DFT results

crystal, space group, measured, functional, result
Mo3Ag2Si5, P4/nmm, -, r2SCAN meta-GGA, density 7.48 g cm⁻³; ΔE vs. competing phases 44 meV/atom; cohesive energy E_c 4.92 eV/atom; electronic DOS g(E_F) 0.20 per eV per atom
defect chalcopyrite HgGa2Se4, I-4, "density = 6.185 g/cm³ (tetragonal, X-ray density)", r2SCAN+rVV10, density 6.10 g cm⁻³; ΔE vs. competing phases -28 meV/atom; cohesive energy E_c 3.11 eV/atom